## Ca2AuZn3 (R-3m)
rVV10 results
formation enthalpy: -0.43 eV/atom